Formula	Symmetry	Functional	Result
Sr4Au6AlGa	Fmm2	DFT-r2SCAN	mean Al–neighbor distance (3 nearest neighbors) 2.527 Å
Ba3AlGaGeSi	Cc, monoclinic	DFT-r2SCAN	mean Al–neighbor distance (3 nearest neighbors) 2.541 Å; mean Ga–neighbor distance (3 nearest neighbors) 2.554 Å